1. gaseous LaCl2I, name: dichloroiodolanthanum: PBE0-D3(BJ)//ωB97X-D3(BJ) (remark: not checked against measurements) adiabatic ionization energy (AIE) 8.99 eV, electron affinity (adiabatic) 1.64 eV
2. aqueous cleavage of the Hf-O bond of Hf(OH)3-OSi(OH)3 (a cluster model of a silicate of Hf) by water, hydrolysis pathway, in pure water, 3 extra water molecules treated explicitly: B3LYP-D4/C-PCM (remark: this method missed its lab check; the metal has fewer neighbors than in many solids, so may react far more easily than its film; the metal may hold too few waters; ωB97M-V's barriers on metals are below measured ones; forms with a further bridge, which can be much lower, were left out) Gibbs free energy at 25 °C of the upper point relative to the lower point (points taken from the ωB97M-V barrier) 45.0 kJ/mol
3. SiO$_2$ on the polar planes of SiC (4H polytype, model 4), C atom (bonded to 3 Si at 1.80 Å; 0.0 Å from the defect's centre; 0.8 Å into the 4H-SiC from the interface at the C face (000-1) of 4H-SiC) at a C dangling bond (backed by three Si) (charge -1; 0.8 Å into the 4H-SiC from the interface at the C face (000-1) of 4H-SiC) in a stack: HSE06 ΔSCF (remark: atoms' shifts narrowly missed their lab check; one small model of the interface) C 1s CLS vs. the mean BE inside defect-free 4H-SiC -1.88 eV
4. freestanding (001)-oriented Hf$_{0.5}$Zr$_{0.5}$O$_2$ thin film 4 cation layers thick, cut from the ferroelectric orthorhombic Pca2_1 phase, c as the polar axis, Hf layers alternating with Zr layers, 26 Å² surface cell with 1 H⁺ bound to the negative side and 1 OH⁻ to the positive side: r²SCAN on r²SCAN+rVV10 geometries (remark: not checked against measurements; sensitive to the arrangement of H) vacuum level step across the film (positive-polarization side minus negative-polarization side) 0.05 eV
5. HfF$_4$(100) with a single HfF$_4$ unit added, ligand transfer F* + HCl → Cl* + HF, which hands Cl to the added Hf atom (originally bonded to 6 F), surface area of 1.52 nm² per cell: transition-state theory on HSE06-D3(BJ)//r²SCAN+rVV10 (remark: r2SCAN+rVV10 missed its lab check on barriers; the products lie above the transition state) log10 of the pseudo-first-order rate constant in s⁻¹ per free site, from the gas at 1 Torr and 150 °C 3.4, log10 of the pseudo-first-order rate constant in s⁻¹ per free site, from the gas at 1 Torr and 250 °C 3.2, log10 of the pseudo-first-order rate constant in s⁻¹ per free site, from the gas at 1 Torr and 350 °C 3.0, lg(k/s⁻¹) at 150 °C, reactant already adsorbed 7.9, lg(k/s⁻¹) at 250 °C, reactant already adsorbed 8.8, lg(k/s⁻¹) at 350 °C, reactant already adsorbed 9.5
6. gas-phase electron-impact dissociative ionization e + InH$_2$(NiPr$_2$) → InH(NiPr$_2$)⁺ + H + 2e: PBE0-D3(BJ)//ωB97X-D3(BJ) (remark: not checked against measurements) thermochemical threshold at 0 K 8.71 eV
7. clean Si(001)-2×1, strained by +1.5% in its plane, reaction P (adatom) + Si (top layer) → P (top layer) + Si (adatom) (incorporation of an adatom), 2.44 nm² cell: RPBE//r²SCAN+rVV10 (remark: not checked against measurements) energy change on incorporation (negative if favorable) -0.30 eV
8. wurtzite AlN with Mg on 25% of the cation sites and Ta on 12.5% of the cation sites, (0001) film at +1% biaxial strain, one quasi-random Al30Mg12Ta6N48 cell, uniform polarization reversal through the layered hexagonal structure: DFT (LDA) (remark: not checked against measurements) switching barrier E$_b$ 125.8 meV per formula unit, energy offset of the reversed-polarization state from the starting state, without dopant migration -0.7 meV per formula unit, P$_{sp}$ (half the switching charge along c) 115.5 μC cm⁻²
9. pristine Cu(111), tricarbonyl(trimethylenemethane)ruthenium adsorbed on a full inhibitor layer of butylphosphonic acid (bound by BuPO3H2 → PC4H10O3* + ½ H2; 5.4 per nm²), less one molecule per cell,, A = 1.48 nm² per cell: optB88-vdW//r²SCAN+rVV10 (remark: not checked against measurements; the reference layer relaxed to a lower form) adsorption energy for molecular (undissociated) adsorption, negative if favourable -0.58 eV
10. bare Cu(111) versus amorphous SiO2 with 4.1 OH per nm², initial uptake of bis(cyclopentadienyl)cobalt after the inhibitor acetylacetone (enol) (100 Pa; a full layer wherever it stays), precursor at 10 Pa: transition-state theory on r²SCAN+rVV10 (no better than guessing on published processes) (remark: this method missed its lab check on sticking probabilities; first steps on ideal surfaces, not a film's selectivity; one patch of a glass that a learned potential made; the limits are for a further step that takes 1 s or no time; the slab has a lower form; this approach missed its lab check on selectivity; uptake on Cu(111) is rough) lower limit of log10 r$_{uptake}$(Cu(111)) − log10 r$_{uptake}$(SiO$_2$) at 250 °C -7.5, lower limit of log10 r$_{uptake}$(Cu(111)) − log10 r$_{uptake}$(SiO$_2$) at 350 °C -7.0, upper limit of log10 of the uptake rate on Cu(111) over that on SiO$_2$ at 250 °C -5.1, upper limit of log10 of the uptake rate on Cu(111) over that on SiO$_2$ at 350 °C -4.1
11. SiF$_2$(CH$_3$)$_2$/Mo(110) adsorption system: RPBE//rev-vdW-DF2 (remark: the same calculation in rev-vdW-DF2 missed its lab check) adsorption energy ΔE$_{ads}$ (exothermic negative) 0.20 eV, E$_f$ (vs. CH$_4$(g), SiH$_4$(g), HF(g), H$_2$(g)) -1.67 eV
12. β-ZrF$_4$($\bar{1}$11) surface, reaction Zr* + 4 F* + Hacac(g) → Zr vacancy + ZrF3(acac)(g) + HF(g) at a top Zr atom (originally bonded to 6 F), surface area of 1.80 nm² per cell: ωB97M-V//r²SCAN+rVV10 (remark: r2SCAN+rVV10 missed its lab check on which materials etch) overall reaction energy per atom removed 2.44 eV
13. clean AlN(10$\bar{1}$0) surface, reaction H2O(g) → OH* + H* (dissociative adsorption; OH goes to the Al atom and H to the N atom) at two top atoms that surface each other across a trough (bare Al and bare N), A = 1.23 nm² per surface cell: r²SCAN+rVV10 (remark: not checked against measurements) product energy referenced to the separated reactants -2.86 eV
14. MoOI$_3$* → MoI$_3$* + O* on the Si-terminated tetragonal MoSi$_2$(112) surface: harmonic transition-state theory on RPBE//rev-vdW-DF2 (remark: the saddle has no imaginary mode on a rigid slab; further bonds break past the saddle) log10 k$_{fwd}$ (s⁻¹) at 200 °C 11.6, log10 k$_{fwd}$ (s⁻¹) at 300 °C 11.8, log10 k$_{fwd}$ (s⁻¹) at 400 °C 11.9, log10 of the site-normalized backward rate constant in s⁻¹ at unit coverages, 300 °C 3.6
15. amorphous In-Ga-Zn-O (In:Ga:Zn = 5:1:6), Zn atom (bonded to 4 O at 1.92 to 2.08 Å), pristine structure from quench run 2: HSE06 on r²SCAN geometries (remark: such values missed their lab check; a learned potential made the glass) C_Q(⁶⁷Zn) -23.5 MHz
16. hexagonal GaN, W on the Ga site (W$_\text{Ga}$), total magnetic moment 1 μB for q = +2 and 2 μB for q = +1: DD-r²SCAN (remark: such values missed their lab check) 0 K emission peak width (FWHM) for capture of a CBM electron by the +2 charge state 0.46 eV, photoluminescence linewidth at 0 K for recombination of a valence-band hole with the defect in charge state +1 0.47 eV